Si(100)-(2×1) with one Si–OH and one Si–H on every dimer (same-side OH ordering along the row), reaction O-H* + ZrCl4 → O-ZrCl3* + HCl (first ligand exchange), calculated in a cell of 1.18 square nanometers; r2SCAN+rVV10 (remark: so low a frequency is only rough); lower bound on the imaginary frequency of the transition state 129 1/cm
α-cristobalite SiO2(101) with 4.9 single silanols per nm², etch step (*O)3Si(OH) + HF(g) → (*O)2SiF(OH) + *OH (HF breaking the Si-O back bond, with a neighbouring group of the surface as the proton's relay), 1.63 nm² cell; r2SCAN+rVV10; lower bound on the imaginary frequency of the transition state 562 1/cm